Formula	Space group	Theory	Remark	Energy of mixing from In4CN3 and Zr4CN3 in the Pm-3m structure [meV/atom]
Zr2In2CN3	P4/mmm	WC	doubtful: it includes the strain energy of another functional's geometry	102.1